Simulation summary

TiNbCu<sub>2</sub> [No. 123] was studied in r2SCAN-L, where its density of states within about 0.2 eV of the Fermi level equals 0.939 states/eV per atom and its mean Fermi velocity equals 4.127 10⁵ m/s.

Within rSCAN, Sc4SiSeS2 [P2/m] is found to have a density of states within about 0.2 eV of the Fermi level of 0.387 states/eV per atom.

Within optB86b-vdW, TiPd<sub>3</sub>Au<sub>2</sub> [No. 65] is found to have a density of states within about 0.2 eV of the Fermi level of 0.482 states/eV per atom.

RuCo<sub>2</sub>Ga [No. 225] (on the lattice of FeCo2Ga) was studied in WC, where its density of states within about 0.2 eV of the Fermi level equals 0.860 states/eV per atom, its mean Fermi velocity equals 2.717 10⁵ m/s, its spin polarisation near the Fermi level equals -28.73 % and its largest spin moment on one atom equals 1.393 μB.

AgCu [No. 194] was studied in hybrid DFT (HSE06), where its density of states within about 0.2 eV of the Fermi level equals 0.229 states/eV per atom and its mean Fermi velocity equals 10.16 10⁵ m/s.

Within HSE03+SOC, Sc2SiTe [R-3m] (+1% biaxial strain in the (10-10) plane) is found to have a density of states within about 0.2 eV of the Fermi level of 0.133 states/eV per atom, an energy relative to the unstrained cell of 1.915 meV/atom and a mean in-plane stress, positive in tension of 1.318 GPa.

Within hybrid DFT (HSE06), MgRhZn [No. 74] (on the lattice of MgAgZn) is found to have a density of states within about 0.2 eV of the Fermi level of 0.449 states/eV per atom.

Within hybrid DFT (HSE06), NiAs-type AlAs [No. 194] (+2.4% biaxial strain in the (0001) plane) is found to have a density of states within about 0.2 eV of the Fermi level of 0.113 states/eV per atom, an energy relative to the unstrained cell of 11.11 meV/atom and a mean in-plane stress, positive in tension of 4.270 GPa.

Ni<sub>2</sub>CuAl<sub>3</sub> [No. 65] (at 10 GPa) was studied in r2SCAN+rVV10, where its density of states within about 0.2 eV of the Fermi level equals 0.244 states/eV per atom.

Within LDA+SOC, Ba<sub>2</sub>Cu<sub>3</sub>S<sub>5</sub> [No. 65] is found to have a density of states within about 0.2 eV of the Fermi level of 0.356 states/eV per atom.

Sc<sub>2</sub>TiN<sub>3</sub> [No. 71] was studied in rMS-RPBEl, where its density of states within about 0.2 eV of the Fermi level equals 0.236 states/eV per atom.

TaV<sub>3</sub>P<sub>2</sub> [No. 107] was studied in hybrid DFT (HSE06), where its density of states within about 0.2 eV of the Fermi level equals 0.434 states/eV per atom.